First-principles data

crystal  symmetry  case  theory  result
Ta2WCN2  Pm  -2.4% biaxial strain in the (010) plane  PET-MAD-S 1.6 (machine-learned potential)  energy difference ΔE with respect to the unstrained lattice 27.04 meV per atom; direction-averaged in-plane stress σ$_{ip}$ (positive for tension) -15.72 GPa
ordered Ge$_{0.5}$Sn$_{2.5}$N$_{4}$  Pm  +4.5% [001]/[010] shear strain  DFT-PBE  energy difference ΔE with respect to the unstrained lattice 3.101 meV per atom; shear stress 1.353 GPa